Computed values

W2Mo3, thin (100)-oriented layer, ~13 Å thick ({211} of the parent cubic lattice), outermost Mo replaced by Co by DFT (PBE) → work function Φ 4.8 eV
TaNbW2O8 (Cmmm), (010) surface, 3.5 Å film by DFT (PBE) → work function Φ 4.7 eV
omega-phase Hf (0001) surface, 10.1 Å thick layer by revPBE → work function Φ 3.1 eV [observed: Hf (P63/mmc): work function = 3.53 eV (thermal work function, thermionic)]
Cd2NF (11-20) surface (R-3m, rhombohedral), 3.5 Å thick layer by AM05 → work function Φ 4.2 eV
Ga-I (010) surface, 11.7 Å thick layer by DFT (PBE) → work function Φ 4.4 eV [observed: Ga (orthorhombic, Cmce): work function = 4.2 eV]
Cu (Fm-3m), (111) surface, 12.6 Å film by PBE+D3 → work function Φ 4.9 eV [observed: work function = 4.85 eV ((111) face)]
FeGeSi (Ima2), (010) surface, 5.7 Å film by DFT (PBEsol) → work function Φ 4.6 eV
ThCd2, (11-20) film, about 8 Å thick, with Zr for the outermost Th by DFT (PBEsol) → work function Φ 4.3 eV